Calculated properties

We ran r2SCAN+rVV10 on Bi<sub>4</sub>SnSe<sub>7</sub> [No. 164] (remark: without LO-TO splitting) and found that its highest zone-center phonon is 181 cm⁻¹.